First-principles data

Cs$_{4}$PuS$_{4}$ (I$\bar{4}$2m, No. 121) / r²SCAN+rVV10 shifted to the HSE06 gap / computed absorption edge offset above E$_{g}$: 0.02 eV / direct absorption onset at α = 10 μm⁻¹: 2.42 eV / direct absorption coefficient at 589 nm: 0.00 per μm / limiting efficiency of a 0.5-micrometre-thick solar cell based on the direct absorption spectrum: 13.9 %
Hf$_{3}$PdC (Cmcm, No. 63) / r2SCAN / mean Bader charge on hafnium atoms: 1.47 e / mean Bader charge on palladium atoms: -2.09 e / mean Bader charge on carbon atoms: -2.31 e
La$_{6}$In$_{2}$NF (Fm$\bar{3}$m, No. 225) / r²SCAN+rVV10 / formation energy from the elements: -1.29 eV atom⁻¹
LaPtAl$_{11}$ (C2/m, No. 12) / r2SCAN / interband part of Im ε(ω) at a photon energy of 3 eV: 14 / interband part of Im ε(ω) at a photon energy of 5 eV: 5.1